| formula | space group | method | result |
|---|---|---|---|
| PbTe2Tl2 | R-3m | r2SCAN+rVV10 | volume per atom 35.1 Å3/atom |
| I2N8Rb4 | Amm2 | r2SCAN+rVV10 | net magnetization 0.00 Bohr magnetons per atom |